DFT results

According to r2SCAN+rVV10 with HSE06 band edges, a silver vacancy defect in kesterite AgCuZnSnSe4 (optimal growth conditions for forming the defect) has an E_form (EF at midgap) of 0.37 eV.
According to r2SCAN with HSE06 band edges, a promethium-on-yttrium substitution in diyttrium tricarbonate (Y2(CO3)3) (I213, cubic) (optimal growth conditions for forming the defect) has an E_form (EF at midgap) of 0.02 eV.
According to HSE, the (001) surface of CaY2Se2S2 (P2/m) (ending in half a plane of Ca over Se, from the bulk band edges) has a VBM depth below vacuum of 3.99 eV.
According to r²SCAN, the PrAuIn (10-10) surface (P-62m, hexagonal) (Pr termination above Au) has a workfunction of 3.17 eV.
At the r2SCAN with HSE06 band edges level, a magnesium vacancy defect in ordered Mg0.75Zn0.25O (Pmmm, orthorhombic) (at (0, 0, 0), Wyckoff 1a) (remark: further charges may be stable) shows a charge-state transition level (2-/-) referenced to the VBM of 1.02 eV and a charge-state transition level (2-/-) under the CBM of 3.86 eV.
According to HSE, the (001) surface of Sr2RhF7 (P21/c) (ending in Sr over F, F and F, from the bulk band edges) has an electron affinity (EA) of 2.11 eV.
At the r2SCAN with HSE06 band edges level, an oxygen vacancy defect in AgBi3O2(PO4)2 (P1, triclinic) (1a position, fractional coordinates 0.82, 0.35, 0.01, equilibrated with the crystal's decomposition phases) (remark: further charges may be stable) shows a charge-state +2 formation energy (EF at the VB maximum) of -0.91 eV, a charge-state +1 formation energy (EF at the VB maximum) of 1.18 eV and a charge-state 0 formation energy (EF at the VB maximum) of 2.83 eV.
At the HSE level, an indium vacancy defect neighboring a magnesium-on-zinc substitution in indium gallium zinc oxide (InGaZnO4) (P2/m, monoclinic) (compositionally ordered alloy) (remark: Mg_Zn–v_In(-2) can rearrange into a lower defect; Mg_Zn–v_In(-3) can rearrange into a lower defect; Mg_Zn–v_In can rearrange into a lower defect) shows a charge-state transition level (3-/2-) referenced to the VBM of 1.52 eV and a charge-state transition level (3-/2-) under the CBM of 1.46 eV.
At the r²SCAN level, the Ba3Nb16O23 (1 1 0) surface (Cmmm, orthorhombic) (O termination above Ba and NbO and, on the other side, O termination above NbO) shows a mean E_surf of 1.32 J m⁻² and an average tensile surface stress (τ11 + τ22)/2 of 0.9 N/m.
At the r²SCAN level, the Zr5Pb3O (11-22) surface (P63/mcm, hexagonal) (Zr2Pb termination above 2 Pb) shows a workfunction of 3.74 eV.
At the r²SCAN level, a neutral copper vacancy defect in Ti5CuSb3 (P63/mcm, hexagonal) (in the copper-rich limit) shows an unrelaxed formation energy E_f of 0.86 eV.
According to r2SCAN with HSE06 band edges, magnesium at an interstitial site in rutile tin(IV) oxide (optimal growth conditions for forming the defect) (remark: further charges may be stable) has an E_form (EF at midgap) of -0.59 eV.